Computed values

According to r²SCAN, AlThSi2 (P-3m1) has a D_calc of 6.27 g/cm3, an energy above the lowest-energy combination of other phases of -4 meV/atom, an E_coh per atom of 5.19 eV/atom and a total density of states (TDOS) at EF of 0.42 per eV per atom.
At the r²SCAN level, Co2U3Ge7 (Cmmm) shows a mean atomic volume of 18.2 Å^3/atom.
At the r²SCAN level, GaSr2LiAs2F2 (112) (P-4m2) shows an E_vac − E_VBM of 4.04 eV.
At the r²SCAN level, GaCr5Se8 (F-43m) shows a modulus of rigidity of 32 GPa and an E-modulus of 84 GPa.
At the r²SCAN+rVV10 level, Pd2SrGe2 (I4/mmm) shows a ΔEf of -0.74 eV/atom.
According to HSE, Sn2Ba3 (P43212) has a calculated min. direct gap of 0.92 eV and a calculated energy gap including spin-orbit interaction of 0.70 eV.
At the evGW0 level, F (fluorine) (Cmce) shows a calculated energy gap of 11.32 eV.
According to r²SCAN, GaMnB (Cmmm) has a mean atomic volume of 11.7 Å^3/atom.
According to r²SCAN+rVV10, Nb3Te2 (I4/mmm) has a ΔEf of -0.42 eV/atom.
According to r²SCAN+rVV10, Si2TeS (P21/m) has a mean atomic volume of 24.7 Å^3/atom.
At the r²SCAN+U level, AlNi3LiO5 (Cm) shows a modulus of rigidity of 112 GPa and an E-modulus of 281 GPa.
At the the RPA on formation and cohesion (on r²SCAN's orbitals) level, Ga3Sr2 (Cmcm) shows a cohesive energy in the random-phase approximation of 2.75 eV/atom and a RPA formation energy of -0.499 eV/atom.
According to r²SCAN, GaMn2Ge (I4mm) has a modulus of rigidity of 57 GPa and an E-modulus of 132 GPa.
According to r²SCAN, AlTiFe2 (Fm-3m) (remark: not an altermagnet) has a spin polarisation of the current along its most favourable direction of 0.00 %, a largest altermagnetic splitting between spin-up and spin-down bands of 0.00 eV and an average altermagnetic (AM) splitting of opposite-spin bands of 0.000 eV.
At the r²SCAN level, ZnZr2N (P63/mmc) shows a ΔEf of -1.06 eV/atom.
According to r²SCAN, Ho3LiGeS7 (P63) (remark: 4f moments left out) has a net spin moment of 0.00 μB per atom.
At the r²SCAN+U level, CaLaFeMoO6 (Pc) shows a D_calc of 5.82 g/cm3 and an energy above the lowest-energy combination of other phases of 17 meV/atom.
According to r²SCAN, PbAg2GeS4 (Ama2) has a net spin moment of 0.00 μB per atom.
According to r²SCAN, Ir7Fe (Fm-3m) has a compression modulus of 345 GPa.
According to r²SCAN, Al2AuNb (P4/mmm) has a modulus of rigidity of 76 GPa and an E-modulus of 195 GPa.
According to r²SCAN, orthorhombic holmium chromite has an E(trial's own order) − E(lowest order found, collinear or not) of 0.0 meV per magnetic atom, an energy gain of noncollinear order at fixed geometry of 0.0 meV per magnetic atom, a stabilisation energy of non-collinear magnetic order with respect to the lowest-energy collinear order of 0.0 meV per magnetic atom, an E(lowest coplanar or collinear) − E(noncoplanar) of 0.0 meV per magnetic atom and an energy of the FM state above the lowest magnetic order (collinear or noncollinear) of 32.2 meV per magnetic atom.
According to r²SCAN+rVV10, Ni5Si (Cmmm) has a D_calc of 8.59 g/cm3, an energy above the lowest-energy combination of other phases of 29 meV/atom, an E_coh per atom of 5.17 eV/atom and a total density of states (TDOS) at EF of 0.82 per eV per atom.
At the r²SCAN+rVV10 level, MgB2O4 (C2/c) shows a D_calc of 3.36 g/cm3, an energy above the lowest-energy combination of other phases of 17 meV/atom and an E_coh per atom of 6.47 eV/atom.
According to r²SCAN, V-phase Ni4Ti4Si7 (321) (spin polarisation off) has an E_surf of 2.13 J m⁻².
According to r²SCAN, In5CoCa (P4/mmm) has a net spin moment of 0.00 μB per atom.
At the G0W0@r²SCAN (with r²SCAN's spin-orbit coupling added) level, K2GeTe4 (P21/c) shows a calculated offset of the smallest direct gap above the band gap in G0W0 with SOC of 0.09 eV.
At the the RPA on formation and cohesion (on r²SCAN's orbitals) level, kesterite ZnAg2GeS4 shows a cohesive energy in the random-phase approximation of 3.16 eV/atom and a RPA formation energy of -0.49 eV/atom. As measured, ZnAg2GeS4 (phase not stated) has a formation enthalpy of -449.2 kJ/mol (298.15 K, from equilibrium with GeS, GeS2 and ZnS, extrapolated from about 500 K, EMF of galvanic cells).
At the HSE level, HgPtTeO6 (P-31c) shows a calculated energy gap of 2.31 eV.
According to r²SCAN+rVV10, Ag2PdO2 (Immm) has a net spin moment of 0.00 μB per atom.
At the r²SCAN+DMFT at 600 K with a fixed double counting, paramagnetic level, TiNb5C4 (C2/m) shows a paramagnetic DMFT band gap of 0.0 eV, a DMFT mass enhancement of 1.09, a Sommerfeld coefficient γ per formula unit from DMFT of 10.7 mJ/(mol K²), a DMFT local moment μ_loc (instantaneous) of 1.683 Bohr magnetons and a long-time μ_loc (DMFT) of 0.10 Bohr magnetons.
At the r²SCAN level, SnSc2O2 (I4/mmm) shows a mean atomic volume of 17.1 Å^3/atom.
At the r²SCAN+rVV10 level, Pb2Cd2Sb3P (C2) shows a D_calc of 6.44 g/cm3, an energy above the lowest-energy combination of other phases of 142 meV/atom, an E_coh per atom of 2.54 eV/atom and a total density of states (TDOS) at EF of 0.04 per eV per atom.